Simulation summary

AlZnIr₂Mn₂Ti₂ in P4̄m2, no. 115, neutral V_Al center, 32-atom cell; r2SCAN+rVV10 (remark: doubtful); density of states N(E) averaged over approximately E_F ± 0.4 eV: 0.618 states/eV per atom; spin polarization ratio near the Fermi energy: -4.94 %; total spin moment m_s of the cell: 29.79 μB; maximum spin magnetic moment on a single atom: 3.949 μB
Ge₄S₆TeSe, two-dimensional structure; HSE (remark: doubtful); vacuum work function: 5.34 eV
Al₄GaPAs₄(010) surface in Imm2, no. 44, 10.0 Å film; r2SCAN+D3(BJ); E_vac − E_VBM: 5.59 eV
Pd2AsTe in P21/c; GGA-PBEsol; frequency of the lowest Γ-point optical mode (negative values denote imaginary frequencies): 44.91 cm⁻¹
ReNaO₄(001) surface in I4₁/a, no. 88, 11.5 Å film; r²SCAN; mean distance to the closest neighbouring atom: 1.865 Å; distance between the top and bottom atomic planes of the slab: 10.75 Å; smallest interatomic separation: 1.731 Å
SnInSe₃(001) surface in P1̄, no. 2, 21.6 Å film; PET-OMat-S (machine-learned potential); surface energy: 0.27 J m-2
BiTb₂O₂ in I4/mmm, no. 139; r²SCAN; volume: 20.4 Å3/atom
Pd₆ZrLa in P4/mmm, no. 123, neutral Pd_Zr center, 32-atom cell; r²SCAN; density of states N(E) averaged over approximately E_F ± 0.4 eV: 0.402 states/eV per atom